{"formula": "GaAlS2Se", "sg": "Cm", "case": "+0.5% biaxial strain in the (100) plane", "xc": "SG4", "energy relative to the unstrained cell [meV/atom]": 0.213, "mean in-plane stress, positive in tension [GPa]": 0.422}